At the PBE level, tetragonal Sr2GaTaO6 (I4/m) (-0.5% (001) biaxial strain) (remark: doubtful) shows a harmonic mean of the directional hole effective masses of 1.582 m_e.